First-principles data

Sr$_{2}$IrPtSn$_{2}$ [Pmc2$_{1}$] by DFT (r2SCAN) => magnetic moment 0.00 μB/atom
LiCrF$_{3}$ [Cmmm] by DFT (r2SCAN) => magnetic moment 0.00 μB/atom
Sc$_{2}$Rh$_{9}$Zn$_{9}$ [C2/m] by DFT (r2SCAN) => magnetic moment 0.00 μB/atom
Li$_{2}$MgCl$_{4}$ [I$\bar{4}$2m] by HSEsol => magnetic moment 0.00 μB/atom